Computed values

Hf₃S₃SeTe₂ (P31m, No. 157) (+2.25% [112̄0]/[0001] shear strain) was studied in r2SCAN+D3(BJ), where its mean NN distance equals 2.629 angstrom, its min. Te–1NN distance equals 2.878 angstrom and its longest Te bond length in the first coordination shell equals 2.883 angstrom.
Within HSE06, Y₃Ga₂InN₆ (C2/m, No. 12) is found to have a theoretical bandgap energy of 1.22 eV.
Al4Te2SeS (R3m) was studied in r2SCAN+D3(BJ), where its directional harmonic mean hole mass ⟨1/mh*⟩⁻¹ equals 0.482 m_0.
Ge₅C (Imm2, No. 44) was studied in r²SCAN, where its electronic density of states near the Fermi level (within about 0.2 eV) equals 0.048 states/eV per atom.